Calculated properties

With harmonic transition-state theory on r²SCAN+rVV10//rev-vdW-DF2, we obtain for the elementary step C2H5* + O* → C2H4* + OH* on Ru(10-11) (remark: the same calculation in rev-vdW-DF2 missed its lab check on barriers; a lower path, on which other bonds change too, may exist) a log₁₀(k_1/s⁻¹), forward step, per site with θ = 1 for each adsorbed reactant, T = 200 °C of 1.4, a log₁₀(k_1/s⁻¹), forward step, per site with θ = 1 for each adsorbed reactant, T = 300 °C of 3.3, a log₁₀(k_1/s⁻¹), forward step, per site with θ = 1 for each adsorbed reactant, T = 400 °C of 4.7 and a log10 of the site-normalized backward rate constant in s⁻¹ at unit coverages, 300 °C of 3.8. With harmonic transition-state theory on optB88-vdW//rev-vdW-DF2, we obtain for Al(CH3)3I* dissociation to Al(CH3)3* + I* at the (110) surface of molybdenum (remark: the same calculation in rev-vdW-DF2 missed its lab check on barriers; an adsorbate has partly split; a pose with a barely broken bond is lower; further bonds break past the saddle) a base-10 logarithm of the forward reaction rate constant in s⁻¹ at 200 °C of 12.3, a base-10 logarithm of the forward reaction rate constant in s⁻¹ at 300 °C of 12.4 and a base-10 logarithm of the forward reaction rate constant in s⁻¹ at 400 °C of 12.5.